Calculated properties

Task: estimate the GGA-PBEsol result for Mg substituting for In in D019 Ti3In [P63/mmc] (1 in 6) (remark: doubtful: the average over energy may be far from the value at the Fermi level itself, and can even change the other way).
Answer: DOS near E_F (about ±0.4 eV) 1.201 states/eV per atom